Calculated properties

Calculations on hexagonal NbVC2 (P-6m2, #187) with DFT-PBE yield a density of states within about 0.2 eV of the Fermi level of 0.766 states/eV per atom, a mean Fermi velocity of 2.881 10⁵ m/s, a spin polarisation near the Fermi level of 4.50 % and a largest spin moment on one atom of 0.515 μB.

With DFT-PBE, we obtain for rhombohedral VLiO2 (R3m, #160) (remark: doubtful) a density of states within about 0.2 eV of the Fermi level of 0.544 states/eV per atom and a mean Fermi velocity of 2.684 10⁵ m/s.